Formula & Space group & Case & Functional & Remark & Result \\
\hline
AgCuAl3 & P3m1 & - & PET-OMat-S (machine-learned potential) & without LO-TO splitting & highest-frequency Γ mode without LO–TO splitting 321 cm-1 \\
YAlN$_{2}$ & P4/mmm & - & LDA (VWN) & - & hole conductivity effective mass (directional harmonic mean) 0.190 mₑ \\
SnO & - & sheet, +0.8% biaxial strain in its plane & MACE-MPA-0 (machine-learned potential) & - & E$_{strain}$ 0.435 meV per atom; average in-plane stress (tensile positive) 0.250 N/m \\
TaSnS$_{2}$Te$_{2}$ & Imm2 & - & LAK & - & DOS within ~0.4 eV of E$_{F}$ 0.313 states/eV per atom \\
Li$_{2}$MnF$_{5}$ & C2/c & - & PBEsol+U & not the ground state & magnetic moment 0.5 μ_B/atom \\
In$_{2}$GeSnO$_{7}$ & Cm & - & MACE-MPA-0+D3(BJ) (machine-learned potential) & - & B$_{0}$ 99 GPa \\
BiSbSeTe$_{2}$ & R3m & - & HSE06@PBE & doubtful: the gap is so narrow that the bands may be crossed or inverted & calculated E$_{g}$ 0.0 eV \\
AlBN2 & P-4m2 & +1.2% shear strain between [100] and [001] & PET-MAD-S 1.6+D3(BJ) (machine-learned potential) & - & lowest q = 0 optical phonon frequency ν$_{opt}$ (minus sign if imaginary) 447.7 cm-1 \\
In$_{2}$CS & R3m & -2% biaxial strain parallel to (0001) & PBEsol & - & volume per atom 20 Å3/atom \\
ordered In$_{0.5}$Ga$_{0.5}$S$_{0.25}$Se$_{0.75}$ & - & 2D sheet, in-plane ε$_{xx}$ = ε$_{yy}$ = +2.4% & r2SCAN & doubtful & ionization potential (IP) 6.2 eV \\
Ru$_{2}$N & P4$_{2}$/mnm & - & PET-OMat-S (machine-learned potential) & - & E$_{f}$ 0.4 eV atom⁻¹ \\
ordered Hf$_{0.5}$Ti$_{0.5}$O$_{2}$ & Pc & -0.8% biaxial strain parallel to (001) & PET-OMat-S (machine-learned potential) & - & lowest q = 0 optical phonon frequency ν$_{opt}$ (minus sign if imaginary) 119.5 cm-1 \\